Crystal	Case	Theory	Remark	Result
gas-phase reaction La(Me-amd)3 + H2O → La(OH)(Me-amd)2 + HMe-amd	Me-amd: N,N'-dimethylacetamidinato	ωB97M(2)//PBE0-D3(BJ)	not checked against measurements; the saddle lies below the separated products; the reactants first form a complex; the barrier from the reactants' complex may be much higher	activation enthalpy at 298 K (one step, from separated reactants) -65.2 kJ/mol
gas-phase reaction Ti(MeCp)(OiPr)3 → Ti(MeCp)H(OiPr)2 + Me2CO	-	PBE0-D3(BJ)	not checked against measurements	activation enthalpy at 298 K (one step) 206.2 kJ/mol; activation entropy at 298 K and 1 bar (one step) -12 J/(mol K)